DFT results

Q: What does PBE give for V_Ga[0] in Al3 Ga1 P2 Sb2 (#115) (32-site supercell, all Δμ = 0 relative to the elemental phases)?
A: The formation enthalpy is 1.6 eV.

Q: What does PBEsol give for a neutral Sb vacancy in Ga2SbAs (P-4m2) (32-atom cell)?
A: The mean outward relaxation of the nearest neighbours around the defect is -0.348 Å and the greatest distance moved by any host atom is 0.792 Å.

Q: What does PBE give for V_Sb[0] in Ba1 Cd2 Sb2 (#164) (30-atom simulation cell)?
A: The electronic density of states near the Fermi level (within about 0.4 eV) is 0.135 states/eV per atom.

Task: estimate the r2SCAN+rVV10 result for the Ge1 Mo1 Si1 (010) surface (#43) (6.6 Å thick film).
Answer: calculated bandgap energy 0.0 eV

Task: estimate the PBEsol result for Al2 Ga1 In3 Sb6 (#8).
Answer: cell parameter a 14.86 Å, length of lattice vector b 4.484 Å and lattice constant c 12.65 Å

Q: What does r2SCAN give for Se_P in Ba1 Ir2 P2 (#139) (1-in-10 replacement) (remark: doubtful: it includes the strain energy of another functional's geometry)?
A: The energy of substitution is 0.8 eV.

Task: estimate the PBE result for the hexagonal vanadium disilicide (0001) surface (10.6 Å thick film).
Answer: electronic density of states near the Fermi level (within about 0.2 eV) 0.611 states/eV per atom, spin polarization P close to the Fermi level -7.15 % and largest atomic spin magnetic moment 1.050 Bohr magnetons

Task: estimate the LDA+U result for the Ge1 O4 Ti1 (100) surface (#31) (8.7 Å thick film).
Answer: CBM depth below vacuum 4.4 eV

Task: estimate the MACE-MPA-0 (machine-learned potential) result for Se1 Te2 Zn3 (#44).
Answer: B_0 48 GPa

Q: What does PET-OMAD-S (machine-learned potential) give for Cr2 Mo1 Si6 (#21)?
A: The volume per atom is 12 Å^3/atom.

Q: What does PBE give for the (0001) surface of NbCo3 (P63/mmc) (8.3 Å film)?
A: The work function is 5.0 eV.

Task: estimate the PBE result for V_C[0] in C2 Hf1 Zr1 (#166) (28-site supercell, all Δμ = 0 relative to the elemental phases).
Answer: formation enthalpy 1.2 eV

Task: estimate the SevenNet-0 (machine-learned potential) result for the (11-20) surface of AuAg (P-6m2) (7.2 Å film).
Answer: specific surface energy 0.9 J m-2

Task: estimate the PBE+D3(BJ) result for Cl_S (site 1 of 3) in Mo2 S3 Se1 (#156) (1-in-12 replacement).
Answer: energy of substitution 1.2 eV

Task: estimate the MACE-MPA-0+D3(BJ) (machine-learned potential) result for Cd2 Ge1 O8 Sn1 Zn2 (#25).
Answer: transverse sound velocity v_t of the polycrystalline aggregate 2.756 km s⁻¹ and Debye temperature Θ_D from the average sound velocity 396.8 K

Task: estimate the PBEsol result for V_O[0] (next to 4 Cd and 2 Zn) in Cd1 O2 Zn1 (#123) (32-site supercell, all Δμ = 0 relative to the elemental phases).
Answer: formation enthalpy 2.8 eV

Task: estimate the PET-MAD-S 1.6 (machine-learned potential) result for Pd2Sb2TeSe (P21).
Answer: volume per atom 23 Å^3/atom

Task: estimate the MACE-MPA-0 (machine-learned potential) result for CsKCd2Cl6 (Fm-3m).
Answer: B_0 26 GPa

Q: What does SevenNet-l3i5 (machine-learned potential) give for the (10-10) surface of Cr2C (P-3m1) (9.7 Å film)?
A: The specific surface energy is 2.9 J m-2.

Task: estimate the PBE result for V_C[0] in wurtzite silicon carbide (biaxially strained by +1.5% in the (0001) plane, supercell of 36 atoms, carbon-rich).
Answer: formation enthalpy 4.7 eV

Q: What does PBE give for the Mg1 Zr3 (111) surface (#221) (5.1 Å thick film)?
A: The work function is 4.0 eV.

Q: What does PBE give for zinc orthostannate (#55)?
A: The volume per atom is 12 Å^3/atom.

Q: What does LDA give for the Al3 As1 P2 (11-20) surface (#156) (5.9 Å thick film) (remark: doubtful: it includes the strain energy of another functional's geometry)?
A: The specific surface energy is 1.1 J m-2.

Task: estimate the PBE result for a film with its surfaces parallel to the (0001) planes of C1 N1 Zr3 (~10 Å thick, outermost C replaced by O).
Answer: electronic density of states near the Fermi level (within about 0.2 eV) 0.795 states/eV per atom